Calculated properties

- a-SiO2 slab with 4.1 surface OH per nm², reaction O-H* + Ru(EtCp)2 → O-Ru(EtCp)* + EtCpH (Ru(EtCp)2 = bis(ethylcyclopentadienyl)ruthenium) at a full inhibitor layer of CF3COOH (bound by CF3COOH + OH* → C2O2F3* + H2O; 3.4 per nm²), less one molecule per cell,, 1.45 nm² cell: r2SCAN+rVV10 (remark: not checked against measurements; an unconfirmed saddle; one patch of a glass that a learned potential made; the slab has a lower form) E_TS relative to the separated reactants 1.68 eV, barrier height measured from the adsorbed state 2.53 eV
- bare Ru(0001), reaction TiCl4 → TiCl3* + Cl* at a full inhibitor layer of aniline (bound by aniline → C6H6N* + ½ H2; 1.9 per nm²), less one molecule per cell,, 1.57 nm² cell: rev-vdW-DF2//r2SCAN+rVV10 (remark: not checked against measurements; from a constrained structure, not a true saddle; other bonds change too) E_TS relative to the separated reactants -2.92 eV, change in transition-state energy due to the inhibitor (inhibited − uninhibited, most favorable site on each) -0.15 eV
- a-Si3N4 with 4.3 NH2/nm² and 4.3 NH/nm², reaction Mo(CO)6 → MoC6O6(NH2)* (in which the surface's Si-N bond parts, with what it took from the surface in brackets) at a full inhibitor layer of acetylacetone (enol) (bound by Hacac + NH2* → C5H7O2* + NH3; 3.4 per nm²), less one molecule per cell,, 1.16 nm² cell: rev-vdW-DF2//r2SCAN+rVV10 (remark: not checked against measurements; an unconfirmed saddle; its edge-sharing tetrahedra may be unusually reactive; one patch of a glass that a learned potential made; the slab has a lower form) E_TS relative to the separated reactants 1.09 eV, barrier height measured from the adsorbed state 1.64 eV, change in transition-state energy due to the inhibitor (inhibited − uninhibited, most favorable site on each) 0.06 eV